crystal  symmetry  functional  remark  result  expt.
Li3Ni2CoO6  C2/m  r²SCAN+U  -  magnetic moment per atom 0.17 μ_B/atom  -
ScRh2Sn2  P-3m1  r²SCAN  -  mean atomic volume 19.2 A^3/atom  -
Y3Al5C6  P3m1  r²SCAN+D3  -  density ρ 4.28 g/cm3; energy above the lowest-energy combination of other phases 23 meV atom⁻¹  -
BaLaGaO4  Pnma  HSEsol  -  calculated minimum direct band gap 5.63 eV; density ρ 6.45 g/cm3; energy above the lowest-energy combination of other phases 29 meV atom⁻¹  -
BaAs2O6  P-31m  r²SCAN+rVV10  -  magnetic moment per atom 0.00 μ_B/atom  -
Rb2SiH6  Fm-3m  HSE06  -  calculated bandgap 3.22 eV  -
BaNi12B6  R-3m  r²SCAN  -  formation energy -0.32 eV/atom  -
Li2FeN  P6/mmm  r²SCAN  -  magnetic moment per atom 0.00 μ_B/atom  -
Ba2AuAlGe2  Pmma  PBE  -  formation energy -0.59 eV/atom  -
Ba2SrBN3  P4mm  HSE06  -  calculated bandgap 1.33 eV  -
LiB  P-42m  HSE06  -  calculated bandgap 0.00 eV  -
fluorite-type CrH2  -  PBE  -  magnetic moment per atom 0.00 μ_B/atom  -
HfAuAl  P-6m2  r²SCAN  -  shear modulus of elasticity 75 GPa; tensile modulus 191 GPa  -
FeVO3(OH)  P21/c  r²SCAN+U  -  current spin polarization P (maximized over direction) 0.0 %; maximal altermagnetic spin-splitting energy 0.00 eV; mean altermagnetic band splitting 0.000 eV; energy of the lowest non-altermagnetic order relative to the lowest altermagnetic order -18.5 meV per magnetic atom  -
CoFeS4  P21/c  r²SCAN  metallic, and in good metals electrons carry most of the heat  Debye-averaged speed of sound 4.90 km s⁻¹; fastest elastic wave speed in any crystal direction 7.95 km s⁻¹; min. single-crystal sound speed (all directions) 3.98 km s⁻¹; acoustic impedance Z (polycrystal) 35.9 MRayl; κ_min (Cahill, 300 K) 1.26 W/(m K)  -
orthorhombic NdCoO3  Pnma  r²SCAN+U  -  density ρ 7.74 g/cm3  density 7.738 g/cm³ (perovskite, from unit-cell volume)